First-principles data

[DFT-LDA] Y4Te3Se5 in Fmm2: density of states N(E) averaged over approximately E_F ± 0.4 eV = 0.176 states/eV per atom
[DFT (PBEsol)] SrCd2GeSi in Fmm2: density of states N(E) averaged over approximately E_F ± 0.4 eV = 0.354 states/eV per atom, ω_max(Γ) of the simulation cell = 321.6 cm^-1
[BEEF-vdW] Ni6VTiSc4 in C2/m, pressurized to 15 GPa: density of states N(E) averaged over approximately E_F ± 0.4 eV = 0.982 states/eV per atom
[HSE06 hybrid DFT] NbS in P-6m2: density of states N(E) averaged over approximately E_F ± 0.4 eV = 0.505 states/eV per atom